1. O_3≡Si• defect near the SiO$_2$/Si(001) interface (model 2), 2.6 Å into the amorphous SiO2 from interface 1, total charge 0, reaction: Si• + H2O → Si-OH + H: HSE06 + transition-state theory with a kT/h prefactor (remark: one path at one site in one model; the bonds that change differ from those named; the products have a lower arrangement; not checked against measurements) log10 k$_r$ (s⁻¹, ZPE-corrected, T = 125 °C) 0.5, log10 k$_r$ (s⁻¹, ZPE-corrected, T = 400 °C) 5.8